{"compound": "amorphous InGaZnO4 (a-InGaZnO4)", "system": "O atom (bonded to 1 In and 2 Ga; 3.00 Å from the defect) at an O vacancy holding one H (charge +1; as H on metal; the missing O was bonded to 1 Ga and 3 Zn; nearest metals Zn at 1.8 Å, Zn at 1.9 Å, Zn at 2.6 Å, Ga at 3.0 Å and In at 3.4 Å)", "method": "DFT (r2SCAN)", "remark": "such values missed their lab check; a learned potential made the glass", "C_Q(¹⁷O) [MHz]": 5.87, "EFG asymmetry parameter η": 0.75}